Computed values

crystal; symmetry; case; method; remark; result
ZrNi5; Cmmm, orthorhombic; ε_[010] = +0.8%, uniaxial; GGA-PBEsol; without LO-TO splitting; highest Γ-point phonon frequency 264 cm⁻¹
Rb2AuCl; Fm-3m, cubic; -; EV93; -; electron effective mass m* 0.64 m_e
Ta4ZrTi3Si4; C2/m, monoclinic; -; r²SCAN; -; "density 9.233 g/cm^3; mean nearest-neighbor separation 2.611 Å; lattice parameter a 5.165 Å; cell length b 14.45 Å; cell length c 5.164 Å; conventional unit-cell parameter β 91.52 degrees"
Nb2Ru2CN; Imm2, orthorhombic; -; HSE; -; calculated band gap E_g 0.00 eV
Mg4ZnCdSe6; P1, triclinic; -; GGA-PBEsol; -; ε(0) 8.2
RbK2OCl; P4/mbm; -; DSH; -; calculated direct gap E_g,dir 4.371 eV
Ta8AlGaGe2; P422; -; MS-B86bl; -; "mean density of states in a window of roughly ±0.4 eV centred on E_F 0.586 states/eV per atom; mixing energy relative to Ta4AlGe and Ta4GaGe in the I422 structure -0.455 meV/atom"
NbW2Mo; F-43m, cubic; -; HISS; -; calculated band gap E_g 0.00 eV
RbBeBr2Cl; Cmc21, orthorhombic; -; LDA; doubtful: it includes the strain energy of another functional's geometry; mixing energy relative to RbBeCl3 and RbBeBr3 in the Cmc21 structure 0.453 meV/atom
LiBiOSe; P4/nmm, tetragonal; -; r²SCAN; without LO-TO splitting; highest Γ-point phonon frequency 474 cm⁻¹
Ba2STe; P4/mmm, tetragonal; -; HSE; -; "lattice parameter a 4.778 Å; cell length c 6.765 Å; density 4.670 g/cm^3; mean nearest-neighbor separation 3.379 Å"
paramontroseite vanadium(IV) oxide; -; under biaxial strain of -1% in the (001) plane; LDA; -; net magnetic moment μ 0.33 μ_B/atom